Calculated properties

r²SCAN+SOC run on CaRhF5 (space group C2/c, No. 15) (remark: The undoped crystal's own electrons and holes change the coefficient by 10 μV/K or more up to 10¹⁹ per cm³ at 900 K, and the second set's often at heavier doping and lower temperature too. Those values, of which some even have their sign reversed, hang on the gap, and on giving electrons and holes the same relaxation time. r2SCAN usually makes a gap too narrow. HSE06 gives these bands a gap of 3.11 eV; The holes are so heavy that they may hop rather than move in bands, which the calculation assumes) finished: equilibrium electron-hole pair density of the undoped crystal at 600 K = 7.6e+15 cm⁻³, equilibrium electron-hole pair density of the undoped crystal at 900 K = 7.3e+17 cm⁻³
r²SCAN+SOC run on GaGeS (space group R-3m, No. 166), valence-band holes (remark: The undoped crystal's own electrons and holes change the coefficient by 10 μV/K or more up to 10¹⁸ per cm³ at 600 K and up to 10¹⁹ at 900 K, and the second set's often at heavier doping and lower temperature too. Those values, of which some even have their sign reversed, hang on the gap, and on giving electrons and holes the same relaxation time. r2SCAN usually makes a gap too narrow. HSE06 gives these bands a gap of 0.67 eV) finished: maximum power factor per unit relaxation time (PF/τ) for Seebeck magnitudes ≥ 100 μV/K at room temperature = 4.1 ×10¹⁰ W/(m K² s), maximum power factor per unit relaxation time (PF/τ) for Seebeck magnitudes ≥ 100 μV/K at 600 K = 13 ×10¹⁰ W/(m K² s)
HSE06+SOC run on CaSeO4·2H2O (space group C2/c, No. 15), mobile electrons finished: highest power factor normalised by the relaxation time at room temperature = 3.2 ×10¹⁰ W/(m K² s), highest power factor normalised by the relaxation time at 600 K = 8.6 ×10¹⁰ W/(m K² s), highest power factor normalised by the relaxation time at 900 K = 15 ×10¹⁰ W/(m K² s)
r²SCAN run on HoPdBi (space group F-43m, No. 216), at a temperature of 300 K finished: force from third-order IFCs as % of that from second-order IFCs at classical thermal displacements = 17, four-phonon share of heat-carrying phonon scattering in per cent = 8, 100 × κC/(κP + κC) = 0.00
HSE06+SOC run on Ba2SrO3 (space group P-3m1, No. 164), valence-band holes finished: 300 K Seebeck coefficient when doped to 1e+18 carriers per cubic centimeter = 726 μV K⁻¹, 300 K Seebeck coefficient when doped to 1e+19 carriers per cubic centimeter = 528 μV K⁻¹, 300 K Seebeck coefficient when doped to 1e+20 carriers per cubic centimeter = 333 μV K⁻¹, 300 K Seebeck coefficient when doped to 1e+21 carriers per cubic centimeter = 159 μV K⁻¹
HSE06+SOC run on InAl3(BO3)4 (space group R32, No. 155), valence-band holes (remark: The holes are so heavy that they may hop rather than move in bands, which the calculation assumes) finished: 600 K Seebeck coefficient when doped to 1e+18 carriers per cubic centimeter = 839 μV K⁻¹, 600 K Seebeck coefficient when doped to 1e+19 carriers per cubic centimeter = 641 μV K⁻¹, 600 K Seebeck coefficient when doped to 1e+20 carriers per cubic centimeter = 442 μV K⁻¹, 600 K Seebeck coefficient when doped to 1e+21 carriers per cubic centimeter = 241 μV K⁻¹
r²SCAN run on C40 NbGe2, at a temperature of 600 K finished: force from third-order IFCs as % of that from second-order IFCs at classical thermal displacements = 20, four-phonon share of heat-carrying phonon scattering in per cent = 15, 100 × κC/(κP + κC) = 5
r²SCAN run on SrO2 (space group C2/c, No. 15) finished: electron–LO-phonon coupling constant αe = 4.41, Eb (electron polaron) = 225 meV, ⟨ħω_LO⟩ = 47 meV
r²SCAN+rVV10 run on Rb2MnCrS4 (space group Fddd), at 300 K finished: lattice contribution to the thermal conductivity parallel to a = 1.8 W m-1 K-1, phonon thermal conductivity along b = 0.60 W m-1 K-1, lattice thermal conductivity along [001] = 0.46 W m-1 K-1
HSE06+SOC run on Zn2In2S5 (space group R3m, No. 160), mobile electrons finished: 600 K Seebeck coefficient when doped to 1e+18 carriers per cubic centimeter = -384 μV K⁻¹, 600 K Seebeck coefficient when doped to 1e+19 carriers per cubic centimeter = -197 μV K⁻¹, 600 K Seebeck coefficient when doped to 1e+20 carriers per cubic centimeter = -64 μV K⁻¹
r²SCAN run on Sc5Si3 (space group P6_3/mcm, No. 193), at a temperature of 300 K (remark: metallic, and in good metals electrons carry most of the heat; the lattice part leaves out scattering by electrons, so may be too high) finished: electron thermal conductivity ke at room temperature (WF law) = 7.9 W m-1 K-1, lattice contribution to the thermal conductivity parallel to a = 7.3 W m-1 K-1, phonon thermal conductivity along b = 7.3 W m-1 K-1, lattice thermal conductivity along [001] = 5.3 W m-1 K-1
r²SCAN+SOC run on Cu3N (space group Pm-3m) (remark: The undoped crystal's own electrons and holes change the coefficient by 10 μV/K or more up to 10¹⁸ per cm³ at 300 K, up to 10²⁰ at 600 K and up to 10²⁰ at 900 K, and the second set's often at heavier doping and lower temperature too. Those values, of which some even have their sign reversed, hang on the gap, and on giving electrons and holes the same relaxation time. r2SCAN usually makes a gap too narrow. HSE06 gives these bands a gap of 0.76 eV) finished: intrinsic conductivity normalised by the relaxation time τ at room temperature = 0.092 ×10¹⁸ per Ω m s, intrinsic conductivity normalised by the relaxation time τ at 600 K = 1.8 ×10¹⁸ per Ω m s, intrinsic conductivity normalised by the relaxation time τ at 900 K = 6.1 ×10¹⁸ per Ω m s
r²SCAN run on Sc2SiS (space group Cmcm, No. 63) finished: ωp = 3.0 eV, vF,rms = 0.38 ×10⁶ m/s, DOS at EF summed over both spin channels = 0.43 per eV per atom, electron–phonon coupling constant λ = 0.31, λtr = 0.33, phonon energy ħω where cumulative λtr(ω) reaches λtr/2 = 23 meV
r²SCAN+rVV10 run on CsMgBr3 (space group P6_3/mmc, No. 194) finished: energy above hull (E_hull) = 0.0 meV/atom, cohesion energy = 3.32 eV/atom, theoretical density = 4.14 g/cm3
r²SCAN+rVV10 and r²SCAN run on Sr4SeS3 (space group C2/m) finished: frequency of the strongest IR mode = 187 cm^-1, integrated molar absorption coefficient of the strongest IR band = 722 km/mol, total IR intensity = 2488 km/mol, highest polar longitudinal optical phonon frequency = 279 cm^-1
r²SCAN+rVV10 run on BiSiSe3 (space group R-3, No. 148), at a temperature of 300 K finished: frequency at 50% cumulative lattice thermal conductivity = 24 cm^-1, frequency at 90% cumulative lattice thermal conductivity = 69 cm^-1
r²SCAN run on K2HfF6 (space group C2/c, No. 15), at a temperature of 300 K finished: phonon frequency at 50% of cumulative κ_lat (grain size 100 nm) = 56 cm^-1, phonon frequency at 90% of cumulative κ_lat (grain size 100 nm) = 345 cm^-1
r²SCAN run on KBPO4F (space group Cc, No. 9) finished: frequency of the highest phonon mode = 1300 cm^-1, frequency of the uppermost LO branch as q → 0 = 1300 cm^-1, arithmetic mean of the phonon frequencies = 530 cm^-1, ΘD from the first moment of the phonon DOS = 1016 K, width of the widest forbidden frequency range between phonon bands = 144 cm^-1, zero-point energy = 98.5 meV/atom
HSE06+SOC run on CdSe2O5 (space group C2/c, No. 15), valence-band holes finished: 900 K Seebeck coefficient when doped to 1e+18 carriers per cubic centimeter = 805 μV K⁻¹, 900 K Seebeck coefficient when doped to 1e+19 carriers per cubic centimeter = 607 μV K⁻¹, 900 K Seebeck coefficient when doped to 1e+20 carriers per cubic centimeter = 408 μV K⁻¹, 900 K Seebeck coefficient when doped to 1e+21 carriers per cubic centimeter = 212 μV K⁻¹
r²SCAN run on Ca2NiSi3 (space group Fmmm, No. 69) finished: plasma frequency along the a axis = 3.7 eV, plasma energy ħω_p in the b direction = 2.1 eV, plasma energy along the c axis = 4.0 eV
r²SCAN+SOC run on Ba2Cu2O5 (space group Pna2_1, No. 33) (remark: The undoped crystal's own electrons and holes change the coefficient by 10 μV/K or more up to 10¹⁹ per cm³ at 900 K, and the second set's often at heavier doping and lower temperature too. Those values, of which some even have their sign reversed, hang on the gap, and on giving electrons and holes the same relaxation time. r2SCAN usually makes a gap too narrow. HSE06 gives these bands a gap of 2.54 eV; The holes are so heavy that they may hop rather than move in bands, which the calculation assumes) finished: equilibrium electron-hole pair density of the undoped crystal at 900 K = 9.4e+17 cm⁻³
r²SCAN+SOC run on Mg2Al2S5 (space group P-3m1, No. 164), valence-band holes finished: 300 K Seebeck coefficient when doped to 1e+18 carriers per cubic centimeter = 614 μV K⁻¹, 300 K Seebeck coefficient when doped to 1e+19 carriers per cubic centimeter = 418 μV K⁻¹, 300 K Seebeck coefficient when doped to 1e+20 carriers per cubic centimeter = 236 μV K⁻¹, 300 K Seebeck coefficient when doped to 1e+21 carriers per cubic centimeter = 58 μV K⁻¹
r²SCAN+rVV10 run on PdSiSe3 (space group C2/m, No. 12) finished: rms vibrational amplitude of Pd in the a direction at 298 K = 0.138 Å, root-mean-square displacement of palladium atoms along b at 298 K = 0.087 Å, rms displacement of Pd along c at 298 K = 0.113 Å, rms vibrational amplitude of Si in the a direction at 298 K = 0.141 Å, root-mean-square displacement of silicon atoms along b at 298 K = 0.089 Å, rms displacement of Si along c at 298 K = 0.116 Å
r²SCAN+SOC run on CaLa2Ta2N6 (space group I4/mmm, No. 139), mobile electrons (remark: The undoped crystal's own electrons and holes change the coefficient by 10 μV/K or more up to 10¹⁹ per cm³ at 600 K and up to 10¹⁹ at 900 K, and the second set's often at heavier doping and lower temperature too. Those values hang on the gap, and on giving electrons and holes the same relaxation time. r2SCAN usually makes a gap too narrow. HSE06 gives these bands a gap of 0.78 eV) finished: 300 K Seebeck coefficient when doped to 1e+18 carriers per cubic centimeter = -410 μV K⁻¹, 300 K Seebeck coefficient when doped to 1e+19 carriers per cubic centimeter = -220 μV K⁻¹, 300 K Seebeck coefficient when doped to 1e+20 carriers per cubic centimeter = -78 μV K⁻¹, 300 K Seebeck coefficient when doped to 1e+21 carriers per cubic centimeter = -27 μV K⁻¹